DFT results

| compound | space group | case | theory | remark | result |
|---|---|---|---|---|---|
| Mg substituting for one Al atom in the outermost atomic layer of Al-terminated NiAl(100) | - | - | r²SCAN+rVV10 on rescaled rev-vdW-DF2 geometries | the same calculation in rev-vdW-DF2 missed its lab check on pure metals | segregation energy relative to the equivalent site 5.7 Å below the surface (negative if this site is favored) -1.37 eV |
| platinum | Fm-3m, cubic | substitutional Ga solute on the Pt site at a coherent (111) twin boundary | PBEsol on r²SCAN geometries | not checked against measurements | segregation energy at the site closest to the fault plane (negative = bound) 0.000 eV; segregation energy at the lowest-energy site near the fault (negative = bound) -0.007 eV |
| Ta substituting for one Si atom at a depth of 2.1 Å in Sc-terminated ScSi(010) | - | b > a > c, Ta off-site after relaxation | r²SCAN+rVV10 on rescaled rev-vdW-DF2 geometries | the same calculation in rev-vdW-DF2 missed its lab check on pure metals; a host atom moved far off its site; reference state: run without spin, though it may be magnetic | segregation energy relative to the equivalent site 5.4 Å below the surface (negative if this site is favored) -0.69 eV |
| carborundum | P63mc, hexagonal | one As atom replacing one C atom at the (3,1)-type single Shockley SF on (0001), polytype 4H, Zhdanov numbers along the outward normal of the Si face, net charge +1 | HSE06 on r²SCAN geometries (VASP) | not checked against measurements; uncertain by about 0.005 eV from the potential step across the fault | energy change on moving the guest from a bulk cubic site on its lower-energy side of the polar fault to the site nearest the fault plane (negative if bound) 0.113 eV; segregation energy (on the site near the fault that is lowest in r2SCAN, but not in this method, negative if bound, from the bulk's cubic site, from the side of the polar fault on which the guest's energy is lower) 0.016 eV |
| scandium trialuminide | Pm-3m, cubic | substitutional Cu solute on the Al site at a coherent (111) twin boundary, mirror twin | r²SCAN (VASP) | not checked against measurements | segregation energy at the site closest to the fault plane (negative = bound) -0.117 eV |
| cadmium(II) selenide | P63mc, hexagonal | P substituting for Se at the I2 intrinsic stacking fault on (0001), defect charge of -1 | PBEsol on rescaled r²SCAN geometries (VASP) | not checked against measurements; uncertain by about 0.01 eV from the potential step across the fault | dopant segregation energy at the site closest to the fault plane, taken from the side of the polar fault with the lower dopant energy, negative values meaning segregation is favored 0.013 eV; minimum segregation energy over sites near the planar fault, for the side of the polar fault on which the defect has the lower energy, negative if bound to the fault -0.003 eV |
| Hf on one top-plane N site of the N-terminated ε-TaN(10-11) surface | - | optimized geometry has Hf off its nominal site | rev-vdW-DF2 | this method missed its lab check on pure metals; reference state: metastable, as a structure with a displaced host atom lies over 1 eV lower | segregation energy relative to the equivalent site 4.8 Å below the surface (negative if this site is favored) -7.83 eV |
| gold | Fm-3m, cubic | iron on the gold sublattice at the γus configuration for (111) slip by 1/6[11-2] | PBEsol on r²SCAN geometries | not checked against measurements | segregation energy at the site closest to the fault plane (negative = bound) 0.083 eV; segregation energy at the lowest-energy site near the fault (negative = bound) 0.004 eV |
| ZrN | Fm-3m | Ta on Zr's site at the coherent twin boundary through the cations on (111) | RPBE on r²SCAN geometries | not checked against measurements | segregation energy at the site closest to the fault plane (negative = bound) -0.109 eV |
| Ir_Rh in RhAl(110) (Al/Rh-terminated, site depth 2.3 Å) | - | - | r²SCAN+rVV10 on rescaled rev-vdW-DF2 geometries | the same calculation in rev-vdW-DF2 missed its lab check on pure metals; reference state: run without spin, though it may be magnetic | segregation energy relative to the equivalent site 4.3 Å below the surface (negative if this site is favored) 0.05 eV |
| elemental silicon | Fd-3m, cubic | V substituting for Si at an extrinsic stacking fault (ESF) on (111), defect charge of +1 | PBEsol on r²SCAN geometries | not checked against measurements; the charge may not stay on the guest; the cell has no gap, so the charge may not stay on the guest | segregation energy at the site closest to the fault plane (negative = bound) 0.050 eV; segregation energy at the lowest-energy site near the fault (negative = bound) 0.025 eV |
| elemental silver | Fm-3m, cubic | substitutional Ca solute on the Ag site at a coherent (111) twin boundary | r²SCAN (VASP) | not checked against measurements | segregation energy at the site closest to the fault plane (negative = bound) -0.020 eV |
| wolfram | Im-3m, cubic | W-site V at the energy barrier top for 1/2[11-1] shear on (112) | PBEsol on r²SCAN geometries | not checked against measurements | segregation energy at the site closest to the fault plane (negative = bound) 0.080 eV |
| single Ni_Si substitution in the top atomic plane of the Si-terminated (021) surface of C49-TiSi2 | - | axes a < c < b, Ni relaxes off the site | r²SCAN+rVV10 on rescaled rev-vdW-DF2 geometries | the same calculation in rev-vdW-DF2 missed its lab check on pure metals; the real surface would probably be partly covered by its own adatoms; reference state: not fully relaxed | segregation energy relative to the equivalent site 5.4 Å below the surface (negative if this site is favored) 0.12 eV |
| Ni in place of one Mo atom in the top plane of the Mo(100) surface | - | - | rev-vdW-DF2 | this method missed its lab check on pure metals; reference state: run without spin, though it may be magnetic | segregation energy relative to the equivalent site 4.6 Å below the surface (negative if this site is favored) -1.68 eV |
| zinc(II) sulfide | F-43m, cubic | Li_Zn at the ISF on the (111) plane, defect charge of -1 | HSE06 on r²SCAN geometries | not checked against measurements | dopant segregation energy at the site closest to the fault plane, taken from the side of the polar fault with the lower dopant energy, negative values meaning segregation is favored 0.008 eV; minimum segregation energy over sites near the planar fault, for the side of the polar fault on which the defect has the lower energy, negative if bound to the fault -0.004 eV |